Al2SiGeO7 (No. 8) was studied in MACE-MPA-0+D3(BJ) (machine-learned potential), where its VRH shear modulus G equals 78.50 GPa, its polycrystalline Young's modulus (Hill) equals 203.8 GPa, its isotropic Poisson ratio (VRH) equals 0.298, its polycrystalline P-wave velocity equals 8.478 km/s, its polycrystalline shear wave velocity equals 4.545 km/s and its Debye temperature ΘD from the average sound velocity equals 688.0 K.
Within PET-OMat-S (machine-learned potential), BAlAsBi (No. 160) is found to have a VRH shear modulus G of 42.72 GPa, a polycrystalline Young's modulus (Hill) of 105.5 GPa, an elastic stiffness constant C11 of 129.4 GPa, an elastic stiffness constant C12 of 38.74 GPa, an elastic stiffness constant C13 of 27.30 GPa and an elastic stiffness constant C33 of 152.3 GPa.
Within SevenNet-l3i5 (machine-learned potential), B2 TiRu (No. 221) is found to have a VRH shear modulus G of 67.48 GPa, a polycrystalline Young's modulus (Hill) of 185.1 GPa, an elastic stiffness constant C11 of 352.9 GPa, an elastic stiffness constant C12 of 184.4 GPa, an elastic stiffness constant C44 of 58.15 GPa and an isotropic Poisson ratio (VRH) of 0.372.
PbSb2O6-type nickel antimonate was studied in r2SCAN+rVV10, where its VRH shear modulus G equals 76.47 GPa, its polycrystalline Young's modulus (Hill) equals 197.6 GPa, its elastic stiffness constant C11 equals 335.7 GPa, its elastic stiffness constant C12 equals 159.9 GPa, its elastic stiffness constant C13 equals 86.36 GPa and its elastic stiffness constant C33 equals 185.2 GPa.
Within PET-OMat-S+D3(BJ) (machine-learned potential), InGaAlP3 (indium gallium aluminum phosphide) (No. 8) is found to have a VRH shear modulus G of 40.63 GPa and a polycrystalline Young's modulus (Hill) of 103.7 GPa.
Within PET-MAD-S 1.6 (machine-learned potential), YScAlN3 (yttrium scandium aluminum nitride) (No. 12) is found to have a VRH shear modulus G of 67.53 GPa, a polycrystalline Young's modulus (Hill) of 180.8 GPa, a max. Γ phonon freq. (computed cell) of 690.6 cm-1, a relative energy vs. Imm2 ordering of -3.187 meV atom⁻¹, an isotropic Poisson ratio (VRH) of 0.339 and a polycrystalline P-wave velocity of 7.560 km/s.
Within PBE+D3(BJ), zinc germanium nitride (ZnGeN2) (No. 160) is found to have a VRH shear modulus G of 74.93 GPa, a polycrystalline Young's modulus (Hill) of 193.6 GPa, an elastic stiffness constant C11 of 270.2 GPa, an elastic stiffness constant C12 of 114.3 GPa, an elastic stiffness constant C13 of 78.30 GPa and an elastic stiffness constant C33 of 311.3 GPa.
Within PET-OMat-S (machine-learned potential), Pd2PtNiGe2 (palladium platinum nickel germanide) (No. 187) is found to have a VRH shear modulus G of 32.72 GPa, a polycrystalline Young's modulus (Hill) of 91.93 GPa, an elastic stiffness constant C11 of 240.2 GPa, an elastic stiffness constant C12 of 188.8 GPa, an elastic stiffness constant C13 of 120.2 GPa and an elastic stiffness constant C33 of 171.5 GPa.
Within PET-OMat-S (machine-learned potential), FePtB2 (iron platinum boride) (No. 38) is found to have a VRH shear modulus G of 72.79 GPa and a polycrystalline Young's modulus (Hill) of 197.7 GPa.
Mn3Fe5 intermetallic (No. 229) was studied in PET-OMat-S (machine-learned potential), where its VRH shear modulus G equals 82.76 GPa, its polycrystalline Young's modulus (Hill) equals 219.4 GPa, its elastic stiffness constant C11 equals 271.2 GPa, its elastic stiffness constant C12 equals 179.2 GPa and its elastic stiffness constant C44 equals 122.7 GPa.
Within PBEsol, R8 Si (R-3) (remark: doubtful) is found to have a VRH shear modulus G of 64.73 GPa, a polycrystalline Young's modulus (Hill) of 155.3 GPa, an isotropic Poisson ratio (VRH) of 0.199, a Vickers hardness predicted by an empirical model of 9.775 GPa, a polycrystalline P-wave velocity of 8.095 km/s and a polycrystalline shear wave velocity of 4.960 km/s. Experimentally, Si (Fd-3m) has a shear modulus of 65.97 GPa (298 K), a Young's modulus of 165 GPa, a Poisson's ratio of 0.23 (substrate, approximate), a Vickers hardness of 11.7 GPa (175 g load), a longitudinal speed of sound of 8430 m/s and a transverse speed of sound of 5.41 km/s.
TiO2 (Pa-3) (on the lattice of SnO2) was studied in PBEsol, where its VRH shear modulus G equals 58.01 GPa, its polycrystalline Young's modulus (Hill) equals 149.9 GPa, its elastic stiffness constant C11 equals 204.5 GPa, its elastic stiffness constant C12 equals 77.82 GPa and its elastic stiffness constant C44 equals 54.70 GPa. In experiments on unstrained TiO2 (phase not stated), the Young's modulus is 283 GPa (298 K, isotropic average from single-crystal elastic constants). In experiments on unstrained TiO2 (rutile, P42/mnm), the shear modulus is 109.48 GPa (single crystal, 298 K, Hill average from single-crystal constants, Brillouin scattering).